Computed values

## monoclinic hafnium oxide (P21/c, no. 14), hydrogen interstitial (H(i)), N↑ − N↓ equivalent to 1 μB at q = 0 and 0 μB at q = -1
DD-r2SCAN results
remark: one charge is never the lowest (negative U); the host also self-traps holes; such barriers missed their lab check, and real ones can be far lower
classical capture barrier from the configuration-coordinate curves (hole capture at charge -1): 0.59 eV
Marcus capture barrier (hole capture at charge -1): 0.21 eV